First-principles data

CdGePAs in R3m by GGA-PBEsol => atomic volume 24 Å3/atom
ThSb2 in P4/nmm by r2SCAN+rVV10 (remark: doubtful: it includes the strain energy of another functional's geometry) => ΔHf -0.9 eV per atom